{"compound": "gaseous ZrCpMe2", "system": "name: (cyclopentadienyl)dimethylzirconium", "method": "G0W0@ωB97X-D3(BJ)//ωB97X-D3(BJ)", "remark": "not checked against measurements", "binding energy of occupied level 1 (counted from the highest, with levels of like energy grouped) [eV]": 6.2, "binding energy of occupied level 2 (counted from the highest, with levels of like energy grouped) [eV]": 8.6, "binding energy of occupied level 3 (counted from the highest, with levels of like energy grouped) [eV]": 9.3, "binding energy of occupied level 4 (counted from the highest, with levels of like energy grouped) [eV]": 9.5, "binding energy of occupied level 5 (counted from the highest, with levels of like energy grouped) [eV]": 13.1, "binding energy of occupied level 6 (counted from the highest, with levels of like energy grouped) [eV]": 13.4}
{"compound": "gaseous [CuH]2", "system": "name: copper monohydride dimer", "method": "G0W0@ωB97X-D3(BJ)//ωB97X-D3(BJ)", "remark": "not checked against measurements", "binding energy of occupied level 1 (counted from the highest, with levels of like energy grouped) [eV]": 8.1, "binding energy of occupied level 2 (counted from the highest, with levels of like energy grouped) [eV]": 9.3, "binding energy of occupied level 3 (counted from the highest, with levels of like energy grouped) [eV]": 9.4, "binding energy of occupied level 4 (counted from the highest, with levels of like energy grouped) [eV]": 9.6, "binding energy of occupied level 5 (counted from the highest, with levels of like energy grouped) [eV]": 10.8, "binding energy of occupied level 6 (counted from the highest, with levels of like energy grouped) [eV]": 11.5}
{"compound": "gaseous ZrF4(py)", "system": "name: tetrafluoro(pyridine)zirconium", "method": "G0W0@ωB97X-D3(BJ)//ωB97X-D3(BJ)", "remark": "not checked against measurements", "binding energy of occupied level 1 (counted from the highest, with levels of like energy grouped) [eV]": 10.7, "binding energy of occupied level 2 (counted from the highest, with levels of like energy grouped) [eV]": 11.5, "binding energy of occupied level 3 (counted from the highest, with levels of like energy grouped) [eV]": 12.0, "binding energy of occupied level 4 (counted from the highest, with levels of like energy grouped) [eV]": 13.8, "binding energy of occupied level 5 (counted from the highest, with levels of like energy grouped) [eV]": 14.0, "binding energy of occupied level 6 (counted from the highest, with levels of like energy grouped) [eV]": 14.1}
{"compound": "gaseous ScCl2(OMe)", "system": "name: dichloro(methoxo)scandium", "method": "G0W0@ωB97X-D3(BJ)//ωB97X-D3(BJ)", "remark": "not checked against measurements", "binding energy of occupied level 1 (counted from the highest, with levels of like energy grouped) [eV]": 11.1, "binding energy of occupied level 2 (counted from the highest, with levels of like energy grouped) [eV]": 11.7, "binding energy of occupied level 3 (counted from the highest, with levels of like energy grouped) [eV]": 11.8, "binding energy of occupied level 4 (counted from the highest, with levels of like energy grouped) [eV]": 12.3, "binding energy of occupied level 5 (counted from the highest, with levels of like energy grouped) [eV]": 12.7, "binding energy of occupied level 6 (counted from the highest, with levels of like energy grouped) [eV]": 15.9}
{"compound": "gaseous IrF5", "system": "name: iridium pentafluoride", "method": "G0W0@ωB97X-D3(BJ)//ωB97X-D3(BJ)", "remark": "not checked against measurements", "binding energy of occupied level 1 (counted from the highest, with levels of like energy grouped) [eV]": 12.1, "binding energy of occupied level 2 (counted from the highest, with levels of like energy grouped) [eV]": 12.8, "binding energy of occupied level 3 (counted from the highest, with levels of like energy grouped) [eV]": 13.2, "binding energy of occupied level 4 (counted from the highest, with levels of like energy grouped) [eV]": 14.5, "binding energy of occupied level 5 (counted from the highest, with levels of like energy grouped) [eV]": 15.3, "binding energy of occupied level 6 (counted from the highest, with levels of like energy grouped) [eV]": 15.7}
{"compound": "gaseous Fe(iPr-amd)2", "system": "name: bis(N,N'-diisopropylacetamidinato)iron", "method": "G0W0@ωB97X-D3(BJ)//ωB97X-D3(BJ)", "remark": "not checked against measurements", "binding energy of occupied level 1 (counted from the highest, with levels of like energy grouped) [eV]": 6.6, "binding energy of occupied level 2 (counted from the highest, with levels of like energy grouped) [eV]": 7.2, "binding energy of occupied level 3 (counted from the highest, with levels of like energy grouped) [eV]": 7.3, "binding energy of occupied level 4 (counted from the highest, with levels of like energy grouped) [eV]": 7.3, "binding energy of occupied level 5 (counted from the highest, with levels of like energy grouped) [eV]": 7.9, "binding energy of occupied level 6 (counted from the highest, with levels of like energy grouped) [eV]": 8.3}
{"compound": "gaseous MoF5(NCO)", "system": "name: pentafluoro(isocyanato)molybdenum", "method": "G0W0@ωB97X-D3(BJ)//ωB97X-D3(BJ)", "remark": "not checked against measurements", "binding energy of occupied level 1 (counted from the highest, with levels of like energy grouped) [eV]": 12.6, "binding energy of occupied level 2 (counted from the highest, with levels of like energy grouped) [eV]": 15.0, "binding energy of occupied level 3 (counted from the highest, with levels of like energy grouped) [eV]": 15.5, "binding energy of occupied level 4 (counted from the highest, with levels of like energy grouped) [eV]": 16.1, "binding energy of occupied level 5 (counted from the highest, with levels of like energy grouped) [eV]": 16.5, "binding energy of occupied level 6 (counted from the highest, with levels of like energy grouped) [eV]": 17.1}
{"compound": "gaseous In(O)H", "system": "name: hydridooxoindium", "method": "G0W0@ωB97X-D3(BJ)//ωB97X-D3(BJ)", "binding energy of occupied level 1 (counted from the highest, with levels of like energy grouped) [eV]": 9.4}
{"compound": "gaseous PbO2", "system": "name: lead dioxide", "method": "G0W0@ωB97X-D3(BJ)//ωB97X-D3(BJ)", "binding energy of occupied level 1 (counted from the highest, with levels of like energy grouped) [eV]": 10.8}
{"compound": "gaseous GaMe2(NiPr2)", "system": "name: (diisopropylamido)dimethylgallium", "method": "G0W0@ωB97X-D3(BJ)//ωB97X-D3(BJ)", "binding energy of occupied level 1 (counted from the highest, with levels of like energy grouped) [eV]": 7.9}
{"compound": "gaseous In(allyl)2", "system": "name: bis(allyl)indium", "method": "G0W0@ωB97X-D3(BJ)//ωB97X-D3(BJ)", "remark": "not checked against measurements", "binding energy of occupied level 1 (counted from the highest, with levels of like energy grouped) [eV]": 6.8, "binding energy of occupied level 2 (counted from the highest, with levels of like energy grouped) [eV]": 7.8, "binding energy of occupied level 3 (counted from the highest, with levels of like energy grouped) [eV]": 8.3, "binding energy of occupied level 4 (counted from the highest, with levels of like energy grouped) [eV]": 9.1, "binding energy of occupied level 5 (counted from the highest, with levels of like energy grouped) [eV]": 9.6, "binding energy of occupied level 6 (counted from the highest, with levels of like energy grouped) [eV]": 10.9}
{"compound": "gaseous MoO(OH)2", "system": "name: dihydroxooxomolybdenum", "method": "G0W0@ωB97X-D3(BJ)//ωB97X-D3(BJ)", "remark": "not checked against measurements; a ground state's spin is unsure", "binding energy of occupied level 1 (counted from the highest, with levels of like energy grouped) [eV]": 8.5, "binding energy of occupied level 2 (counted from the highest, with levels of like energy grouped) [eV]": 9.1, "binding energy of occupied level 3 (counted from the highest, with levels of like energy grouped) [eV]": 11.9, "binding energy of occupied level 4 (counted from the highest, with levels of like energy grouped) [eV]": 12.1, "binding energy of occupied level 5 (counted from the highest, with levels of like energy grouped) [eV]": 12.6, "binding energy of occupied level 6 (counted from the highest, with levels of like energy grouped) [eV]": 12.8}
{"compound": "gaseous Al(vinyl)", "system": "name: vinylaluminium", "method": "G0W0@ωB97X-D3(BJ)//ωB97X-D3(BJ)", "binding energy of occupied level 1 (counted from the highest, with levels of like energy grouped) [eV]": 8.1}
{"compound": "gaseous Nb(SH)2", "system": "name: bis(sulfanyl)niobium", "method": "G0W0@ωB97X-D3(BJ)//ωB97X-D3(BJ)", "remark": "not checked against measurements", "binding energy of occupied level 1 (counted from the highest, with levels of like energy grouped) [eV]": 7.8, "binding energy of occupied level 2 (counted from the highest, with levels of like energy grouped) [eV]": 7.9, "binding energy of occupied level 3 (counted from the highest, with levels of like energy grouped) [eV]": 8.0, "binding energy of occupied level 4 (counted from the highest, with levels of like energy grouped) [eV]": 9.9, "binding energy of occupied level 5 (counted from the highest, with levels of like energy grouped) [eV]": 9.9, "binding energy of occupied level 6 (counted from the highest, with levels of like energy grouped) [eV]": 10.2}
{"compound": "gaseous Rh(acac)", "system": "name: (acetylacetonato)rhodium", "method": "G0W0@ωB97X-D3(BJ)//ωB97X-D3(BJ)", "remark": "not checked against measurements; a ground state's spin is unsure; spin-contaminated", "binding energy of occupied level 1 (counted from the highest, with levels of like energy grouped) [eV]": 7.3, "binding energy of occupied level 2 (counted from the highest, with levels of like energy grouped) [eV]": 7.6, "binding energy of occupied level 3 (counted from the highest, with levels of like energy grouped) [eV]": 8.3, "binding energy of occupied level 4 (counted from the highest, with levels of like energy grouped) [eV]": 8.9, "binding energy of occupied level 5 (counted from the highest, with levels of like energy grouped) [eV]": 10.6, "binding energy of occupied level 6 (counted from the highest, with levels of like energy grouped) [eV]": 11.1}
{"compound": "gaseous Ir(O)H", "system": "name: hydridooxoiridium", "method": "G0W0@ωB97X-D3(BJ)//ωB97X-D3(BJ)", "remark": "not checked against measurements", "binding energy of occupied level 1 (counted from the highest, with levels of like energy grouped) [eV]": 8.9, "binding energy of occupied level 2 (counted from the highest, with levels of like energy grouped) [eV]": 9.4, "binding energy of occupied level 3 (counted from the highest, with levels of like energy grouped) [eV]": 9.5, "binding energy of occupied level 4 (counted from the highest, with levels of like energy grouped) [eV]": 9.6, "binding energy of occupied level 5 (counted from the highest, with levels of like energy grouped) [eV]": 10.0, "binding energy of occupied level 6 (counted from the highest, with levels of like energy grouped) [eV]": 10.4}
{"compound": "gaseous SnF4(NCMe)", "system": "name: (acetonitrile)tetrafluorotin", "method": "G0W0@ωB97X-D3(BJ)//ωB97X-D3(BJ)", "binding energy of occupied level 1 (counted from the highest, with levels of like energy grouped) [eV]": 14.0}
{"compound": "gaseous Zr(OEt)3", "system": "name: triethoxozirconium", "method": "G0W0@ωB97X-D3(BJ)//ωB97X-D3(BJ)", "remark": "not checked against measurements", "binding energy of occupied level 1 (counted from the highest, with levels of like energy grouped) [eV]": 6.0, "binding energy of occupied level 2 (counted from the highest, with levels of like energy grouped) [eV]": 10.0, "binding energy of occupied level 3 (counted from the highest, with levels of like energy grouped) [eV]": 10.1, "binding energy of occupied level 4 (counted from the highest, with levels of like energy grouped) [eV]": 10.5, "binding energy of occupied level 5 (counted from the highest, with levels of like energy grouped) [eV]": 13.2, "binding energy of occupied level 6 (counted from the highest, with levels of like energy grouped) [eV]": 13.5}
{"compound": "gaseous SiCpCl", "system": "name: chloro(cyclopentadienyl)silicon", "method": "G0W0@ωB97X-D3(BJ)//ωB97X-D3(BJ)", "binding energy of occupied level 1 (counted from the highest, with levels of like energy grouped) [eV]": 9.1, "binding energy of occupied level 2 (counted from the highest, with levels of like energy grouped) [eV]": 9.5, "binding energy of occupied level 3 (counted from the highest, with levels of like energy grouped) [eV]": 11.7, "binding energy of occupied level 4 (counted from the highest, with levels of like energy grouped) [eV]": 13.5, "binding energy of occupied level 5 (counted from the highest, with levels of like energy grouped) [eV]": 13.7, "binding energy of occupied level 6 (counted from the highest, with levels of like energy grouped) [eV]": 14.2}
{"compound": "gaseous BMe3(NMe3)", "system": "name: trimethyl(trimethylamine)boron", "method": "G0W0@ωB97X-D3(BJ)//ωB97X-D3(BJ)", "binding energy of occupied level 1 (counted from the highest, with levels of like energy grouped) [eV]": 9.7, "binding energy of occupied level 2 (counted from the highest, with levels of like energy grouped) [eV]": 10.8, "binding energy of occupied level 3 (counted from the highest, with levels of like energy grouped) [eV]": 12.3, "binding energy of occupied level 4 (counted from the highest, with levels of like energy grouped) [eV]": 13.3, "binding energy of occupied level 5 (counted from the highest, with levels of like energy grouped) [eV]": 13.8, "binding energy of occupied level 6 (counted from the highest, with levels of like energy grouped) [eV]": 14.1}
{"compound": "gaseous WSF", "system": "name: fluorosulfidotungsten", "method": "G0W0@ωB97X-D3(BJ)//ωB97X-D3(BJ)", "remark": "not checked against measurements", "binding energy of occupied level 1 (counted from the highest, with levels of like energy grouped) [eV]": 9.3, "binding energy of occupied level 2 (counted from the highest, with levels of like energy grouped) [eV]": 9.4, "binding energy of occupied level 3 (counted from the highest, with levels of like energy grouped) [eV]": 9.7, "binding energy of occupied level 4 (counted from the highest, with levels of like energy grouped) [eV]": 10.6, "binding energy of occupied level 5 (counted from the highest, with levels of like energy grouped) [eV]": 10.8, "binding energy of occupied level 6 (counted from the highest, with levels of like energy grouped) [eV]": 11.3}
{"compound": "gaseous NiCp(OH)", "system": "name: (cyclopentadienyl)(hydroxo)nickel", "method": "G0W0@ωB97X-D3(BJ)//ωB97X-D3(BJ)", "remark": "not checked against measurements", "binding energy of occupied level 1 (counted from the highest, with levels of like energy grouped) [eV]": 8.4, "binding energy of occupied level 2 (counted from the highest, with levels of like energy grouped) [eV]": 9.5, "binding energy of occupied level 3 (counted from the highest, with levels of like energy grouped) [eV]": 9.9, "binding energy of occupied level 4 (counted from the highest, with levels of like energy grouped) [eV]": 10.1, "binding energy of occupied level 5 (counted from the highest, with levels of like energy grouped) [eV]": 10.1, "binding energy of occupied level 6 (counted from the highest, with levels of like energy grouped) [eV]": 10.6}
{"compound": "gaseous AsPhCl2", "system": "name: dichloro(phenyl)arsine", "method": "G0W0@ωB97X-D3(BJ)//ωB97X-D3(BJ)", "binding energy of occupied level 1 (counted from the highest, with levels of like energy grouped) [eV]": 9.7, "binding energy of occupied level 2 (counted from the highest, with levels of like energy grouped) [eV]": 9.9, "binding energy of occupied level 3 (counted from the highest, with levels of like energy grouped) [eV]": 11.3, "binding energy of occupied level 4 (counted from the highest, with levels of like energy grouped) [eV]": 11.5, "binding energy of occupied level 5 (counted from the highest, with levels of like energy grouped) [eV]": 11.7, "binding energy of occupied level 6 (counted from the highest, with levels of like energy grouped) [eV]": 12.5}
{"compound": "gaseous Si(NEt2)(OMe)3", "system": "name: (diethylamino)trimethoxysilane", "method": "G0W0@ωB97X-D3(BJ)//ωB97X-D3(BJ)", "binding energy of occupied level 1 (counted from the highest, with levels of like energy grouped) [eV]": 8.6, "binding energy of occupied level 2 (counted from the highest, with levels of like energy grouped) [eV]": 10.7, "binding energy of occupied level 3 (counted from the highest, with levels of like energy grouped) [eV]": 11.1, "binding energy of occupied level 4 (counted from the highest, with levels of like energy grouped) [eV]": 11.4, "binding energy of occupied level 5 (counted from the highest, with levels of like energy grouped) [eV]": 11.6, "binding energy of occupied level 6 (counted from the highest, with levels of like energy grouped) [eV]": 11.9}